Simulation summary

| Compound | Space group | System | Functional | Remark | Result |
|---|---|---|---|---|---|
| alpha-Al2O3 | R-3c | Pb on Al's site, charge +1, no free-carrier scattering, 1e20 defects/cm³, averaged over directions | r²SCAN + T-matrix and Boltzmann transport | this method missed its lab check on dopants that give free carriers; the defect's scattering is probably a little low; may not be converged in the phonon mesh | lattice thermal conductivity at 300 K with a boundary scattering length of 20 nm 10.9 W/(m·K); lattice thermal conductivity at 300 K with a boundary scattering length of 100 nm 16.1 W/(m·K); lattice thermal conductivity at 300 K with a boundary scattering length of 1000 nm 21.6 W/(m·K) |
| 4H-SiC | P63mc | platinum-for-carbon substitution (Pt_C), 4H phase, neutral defect at the cubic (k) C site, averaged over crystal directions | HSE06 (partly with r²SCAN force constants) + T-matrix and Boltzmann transport | the same calculation in r2SCAN missed its lab check; rough, as it's largely extrapolated to long waves; from a small supercell, whose images affect the defect strongly | lattice thermal conductivity at 300 K for a defect concentration of 1 × 10²¹ cm⁻³ 30.9 W/(m·K) |
| InP | - | tellurium-for-phosphorus substitution (Te_P), defect charge +1, concentration 1e20 cm⁻³, carrier-phonon scattering not included | HSE06 (partly with r²SCAN force constants) + T-matrix and Boltzmann transport | the same calculation in r2SCAN missed its lab check on dopants that give free carriers; the defect's scattering is probably a little low | lattice thermal conductivity at 300 K with a boundary scattering length of 20 nm 4.01 W/(m·K); lattice thermal conductivity at 300 K with a boundary scattering length of 100 nm 8.99 W/(m·K); lattice thermal conductivity at 300 K with a boundary scattering length of 1000 nm 17.2 W/(m·K) |
| C | Fd-3m | substitutional molybdenum atom (Mo_C), +1 charge state with 1 unpaired e⁻, excluding scattering by free carriers | r²SCAN + T-matrix and Boltzmann transport | this method missed its lab check on dopants that give free carriers; leaves out scattering by the defect's spin or reorientation; rough, as it's largely extrapolated to long waves; rough, as its electronic state depends on the k-points | lattice thermal conductivity at 300 K for a defect concentration of 1 × 10²¹ cm⁻³ 78.0 W/(m·K) |
| AlN | - | germanium-for-aluminum substitution (Ge_Al), q = -1, defect density 1×10²⁰ cm⁻³, without phonon-carrier scattering, orientational average | HSE06 (partly with r²SCAN force constants) + T-matrix and Boltzmann transport | the same calculation in r2SCAN missed its lab check on dopants that give free carriers; the defect's scattering is probably a little low | phonon thermal conductivity at 300 K with defect-induced force-constant changes but no mass difference 128 W/(m·K) |
| cubic BP | - | yttrium-for-boron substitution (Y_B), 1 x 10^20 uncharged defects per cm³, yttrium relaxed away from the ideal site | HSE06 (partly with r²SCAN force constants) + T-matrix and Boltzmann transport | the same calculation in r2SCAN missed its lab check; may not be converged in the phonon mesh; from a small supercell, whose images affect the defect strongly | lattice thermal conductivity at 300 K with a boundary scattering length of 20 nm 24.4 W/(m·K); lattice thermal conductivity at 300 K with a boundary scattering length of 100 nm 47.8 W/(m·K); lattice thermal conductivity at 300 K with a boundary scattering length of 1000 nm 69.6 W/(m·K) |
| β-Si3N4 | - | germanium-for-silicon substitution (Ge_Si), Ge relaxed into a vacancy–Ge_i-like complex with q = -2, phonon–electron scattering omitted, directional avg. | HSE06 (partly with r²SCAN force constants) + T-matrix and Boltzmann transport | the same calculation in r2SCAN missed its lab check on dopants that give free carriers; the defect's scattering is probably a little low; may not be converged in the phonon mesh; this method makes the pure crystal's conductivity far too high | lattice contribution to the thermal conductivity at 300 K with 1 × 10¹⁷ defects per cm³ 203 W/(m·K); κL at 300 K with 1 × 10¹⁸ defects/cm³ 197 W/(m·K); lattice thermal conductivity at 300 K for a defect concentration of 1 × 10¹⁹ cm⁻³ 158 W/(m·K); 300 K lattice thermal conductivity at a defect density of 1E20 cm-3 78.7 W/(m·K) |
| ZnInGaO4 | R3m | lanthanum-for-gallium substitution (La_Ga), ordered structure, neutral defect, directionally averaged | HSE06 (partly with r²SCAN force constants) + T-matrix and Boltzmann transport | the same calculation in r2SCAN missed its lab check; the real, disordered material conducts heat much less well | lattice contribution to the thermal conductivity at 300 K with 1 × 10¹⁷ defects per cm³ 25.4 W/(m·K); κL at 300 K with 1 × 10¹⁸ defects/cm³ 25.2 W/(m·K); lattice thermal conductivity at 300 K for a defect concentration of 1 × 10¹⁹ cm⁻³ 23.9 W/(m·K); 300 K lattice thermal conductivity at a defect density of 1E20 cm-3 19.1 W/(m·K); lattice thermal conductivity at 300 K for a defect concentration of 1 × 10²¹ cm⁻³ 11.2 W/(m·K) |
| α-Ga2O3 | - | arsenic-for-gallium substitution (As_Ga), q = +2, defect density 1×10²⁰ cm⁻³, without phonon-carrier scattering, orientational average | r²SCAN + T-matrix and Boltzmann transport | this method missed its lab check on dopants that give free carriers | κ_lat at 300 K with the defects modeled as pure mass disorder 16.3 W/(m·K) |
| argutite (GeO2) | - | nitrogen-for-oxygen substitution (N_O), neutral defect, S = 1/2, concentration 1 × 10²⁰ cm⁻³, directionally averaged | HSE06 (partly with r²SCAN force constants) + T-matrix and Boltzmann transport | the same calculation in r2SCAN missed its lab check; leaves out scattering by the defect's spin or reorientation | lattice thermal conductivity at 300 K with a boundary scattering length of 20 nm 14.9 W/(m·K); lattice thermal conductivity at 300 K with a boundary scattering length of 100 nm 27.1 W/(m·K); lattice thermal conductivity at 300 K with a boundary scattering length of 1000 nm 41.6 W/(m·K) |
| Si | - | carbon interstitial (C_i), charge q = 0, n_def = 1×10²⁰ cm⁻³ | PBEsol (partly with r²SCAN force constants) + T-matrix and Boltzmann transport | the same calculation in r2SCAN missed its lab check; rough, as its electronic state depends on the k-points; rough, as it relaxed to another structure than r2SCAN's; that move may be an artifact of one k-point; rough, as its distortion may be an artifact of one k-point | lattice thermal conductivity at 300 K with defect scattering from force-constant changes only (defect mass neglected) 50.4 W/(m·K) |
| MgO | Fm-3m | Mn on Mg's site, neutral, 5 unpaired electrons, 1e20 defects/cm³ | r²SCAN + T-matrix and Boltzmann transport | this method missed its lab check; leaves out scattering by the defect's spin or reorientation | κ_lat at 300 K with the defects modeled as pure mass disorder 47.0 W/(m·K); phonon thermal conductivity at 300 K with defect-induced force-constant changes but no mass difference 51.8 W/(m·K) |
| wurtzite GaN | P63mc | interstitial F, charge -1, no free-carrier scattering, averaged over directions | r²SCAN + T-matrix and Boltzmann transport | this method missed its lab check on dopants that give free carriers; the defect's scattering is probably a little low | lattice contribution to the thermal conductivity at 300 K with 1 × 10¹⁷ defects per cm³ 240 W/(m·K); κL at 300 K with 1 × 10¹⁸ defects/cm³ 239 W/(m·K); lattice thermal conductivity at 300 K for a defect concentration of 1 × 10¹⁹ cm⁻³ 227 W/(m·K); 300 K lattice thermal conductivity at a defect density of 1E20 cm-3 163 W/(m·K); lattice thermal conductivity at 300 K for a defect concentration of 1 × 10²¹ cm⁻³ 67.2 W/(m·K) |
| wurtzite BeO | - | lithium-for-beryllium substitution (Li_Be), q = -1, defect density 1×10²⁰ cm⁻³, without phonon-carrier scattering, orientational average | PBEsol (partly with r²SCAN force constants) + T-matrix and Boltzmann transport | the same calculation in r2SCAN missed its lab check on dopants that give free carriers; the defect's scattering is probably a little low | lattice thermal conductivity at 300 K with a boundary scattering length of 20 nm 48.2 W/(m·K); lattice thermal conductivity at 300 K with a boundary scattering length of 100 nm 114 W/(m·K); lattice thermal conductivity at 300 K with a boundary scattering length of 1000 nm 194 W/(m·K) |
| GaP | - | vacant P lattice site, defect charge +1, concentration 1e20 cm⁻³, carrier-phonon scattering not included | HSE06 (partly with r²SCAN force constants) + T-matrix and Boltzmann transport | the same calculation in r2SCAN missed its lab check on dopants that give free carriers; the defect's scattering is probably a little low; a lower structure may have been missed; this charge state may not be the stable one; rough, as an atom is too loosely held to be harmonic | lattice thermal conductivity at 300 K with a boundary scattering length of 20 nm 5.88 W/(m·K); lattice thermal conductivity at 300 K with a boundary scattering length of 100 nm 10.5 W/(m·K); lattice thermal conductivity at 300 K with a boundary scattering length of 1000 nm 14.6 W/(m·K) |
| ZnO | - | silicon-for-zinc substitution (Si_Zn), q = +2, w/o free-carrier scattering, directional avg. | HSE06 (partly with r²SCAN force constants) + T-matrix and Boltzmann transport | the same calculation in r2SCAN missed its lab check on dopants that give free carriers; the defect's scattering is probably a little low | lattice contribution to the thermal conductivity at 300 K with 1 × 10¹⁷ defects per cm³ 54.1 W/(m·K); κL at 300 K with 1 × 10¹⁸ defects/cm³ 53.8 W/(m·K); lattice thermal conductivity at 300 K for a defect concentration of 1 × 10¹⁹ cm⁻³ 51.2 W/(m·K); 300 K lattice thermal conductivity at a defect density of 1E20 cm-3 38.0 W/(m·K); lattice thermal conductivity at 300 K for a defect concentration of 1 × 10²¹ cm⁻³ 17.6 W/(m·K) |